anisotropic Eliashberg theory in r²SCAN gives tetragonal Pa-Al compound Pa3Al in I4/mmm a superconducting temperature by anisotropic Eliashberg theory in r2SCAN of 0.3 K.

r²SCAN+rVV10 predicts that Ti4As3 in I-43d has a density of 6.20 g/cm³, an energy above competing phases of 33 meV/atom, a cohesive energy of 5.14 eV/atom and a states at Fermi level of 0.82 per eV per atom.

HSE06+D3 predicts that trigonal Sb2Se in P-3m1 has a formation energy of -0.13 eV/atom.

MPB, on r²SCAN with the gap of HSE06 predicts that ilmenite AgSbO3 in R-3 has a shortest wavelength at which a waveguide's dispersion is anomalous of 853 nm.